Simulation summary

amorphous HfO2 with 6.7 OH per nm², reaction Hf(NEtMe)4 → Hf(NEtMe)3* + NEtMe* (Hf(NEtMe)4 = tetrakis(ethylmethylamido)hafnium), 1.19 nm² cell by optB88-vdW//r2SCAN+rVV10 (remark: r2SCAN+rVV10 missed its lab check on barriers; crowded by its periodic images; includes a rearrangement of the surface; one patch of a glass that a learned potential made) → activation barrier (from the adsorbed state) 1.34 eV
bare TiN(100), reaction [C12H28NSi]* + Ru(EtCp)2 → EtCp* + [C12H28NSi]Ru(EtCp)* (Ru(EtCp)2 = bis(ethylcyclopentadienyl)ruthenium) at a full inhibitor layer of (dimethylamino)dimethyl(octyl)silane (bound by SiMe2(nOct)(NMe2) → SiC12H28N* + ½ H2; 1.1 per nm²), 1.78 nm² cell by rev-vdW-DF2//r2SCAN+rVV10 (remark: not checked against measurements; from a constrained structure, not a true saddle; its electronic state is in doubt) → activation barrier (from the adsorbed state) 5.33 eV
amorphous SiO2 with 4.1 OH per nm², reaction C2H6ClSi* + H2 → C2H7ClSi + H* at a full inhibitor layer of dichlorodimethylsilane (bound by SiMe2Cl2 + H* → SiC2H6Cl* + HCl; 2.8 per nm²), 1.45 nm² cell by optB88-vdW//r2SCAN+rVV10 (remark: r2SCAN+rVV10 missed its lab check on layers' densities and losses; one patch of a glass that a learned potential made; the slab has a lower form) → activation barrier (from the adsorbed state) 2.59 eV, transition-state energy (relative to the separated reactants) 2.49 eV, reaction energy (from the separated reactants to the adsorbed products) 0.97 eV, reaction energy (from the separated reactants to the separated products) 1.50 eV, desorption energy of the gaseous product 0.53 eV